1. gas-phase reaction SnF3(OH) → SnF2(OH) + F: a collision-limit estimate on PBE0-D3(BJ) (remark: not checked against measurements) log10 of the upper-bound first-order rate constant (s⁻¹) in the high-pressure limit at 200 °C -30.8, log10 of the upper-bound first-order rate constant (s⁻¹) in the high-pressure limit at 300 °C -22.4, log10 of the upper-bound first-order rate constant (s⁻¹) in the high-pressure limit at 400 °C -16.4